We ran rev-vdW-DF2//r2SCAN+rVV10 on the reaction O-BCl2* + H2 → O-BHCl* + HCl (co-reactant's ligand exchange; following O-H* + BCl3 → O-BCl2* + HCl; the grafted B is bonded to one O of the surface) on hydroxylated α-cristobalite SiO2(101) (single silanols, 4.9 OH/nm²) (calculated in a cell of 1.63 square nanometers) (remark: r2SCAN+rVV10 missed its lab check on barriers) and found that its Ea (from the adsorbed state) is 1.58 eV, its transition-state energy relative to the separated reactants is 1.49 eV, its ΔE‡_rev (adsorbed products → TS) is 1.21 eV and its effective activation barrier E_eff (maximum height of any state above any preceding state, desorption included) is 1.58 eV.
We ran HSE06-D3(BJ)//r2SCAN+rVV10 with a ωB97M-V cluster correction on the reaction BCl3(g) → BCl2* + Cl* (dissociative adsorption) at two bonded surface atoms (bare Ge and bare Ge) on H-terminated Ge(110) except at the reaction site (cell cross-section 1.36 nm² parallel to the surface) (remark: r2SCAN+rVV10 missed its lab check on barriers; a barrierless path may exist) and found that its activation barrier from the adsorbed state is 0.13 eV, its transition-state energy relative to the separated reactants is -0.33 eV, its ΔE‡_rev is 1.28 eV and its ΔE‡_overall, largest rise from any state to a subsequent one is 0.13 eV.